{"compound": "P substituting for the Si atom at a dangling-bond site (three C back bonds) near the interface between SiO₂ and the polar faces of 4H-SiC", "system": "d = 0.8 Å into 4H-SiC, interface 1: SiO₂/Si-face 4H-SiC(0001)", "method": "hybrid DFT (HSE06)", "remark": "one site in one model; this method missed its lab check", "Fermi contact term of the P3̄1 hyperfine interaction on the highest-spin-density atom, charge state +1 [MHz]": 997.7}